{"compound": "monoclinic zirconium(IV) oxide", "system": "Sr_Zr-V_O, charge +1, spin 1/2, on the O site with 3 Zr at a mean 2.09 Å, about C1 symmetry, nucleus: Zr with 7 O at 2.02 to 2.38 Å, 2.34 Å from the atom with the most spin", "method": "HSE06", "remark": "this charge is never the stable one; the isotropic part lacks core polarization", "⁹¹Zr dipolar hyperfine term T (A∥ = a_iso + 2T) [MHz]": -0.93}
{"compound": "HfZrO4", "space_group": "Pc", "system": "C on O's site next to Sc on Hf's site, polar orthorhombic phase, Hf and Zr in alternate (001) planes, charge 0, spin 1/2, on the O site with 2 Hf and 1 Zr at a mean 2.11 Å, about C1 symmetry, nucleus: Zr with 6 O at 2.04 to 2.34 Å and 1 C at 2.36 Å, 2.36 Å from the atom with the most spin", "method": "r2SCAN on HSE06 geometries", "remark": "this charge is never the stable one; the isotropic part lacks core polarization; in a test radical the isotropic part was over 25% off the all-electron value", "⁹¹Zr dipolar hyperfine term T (A∥ = a_iso + 2T) [MHz]": -8.50}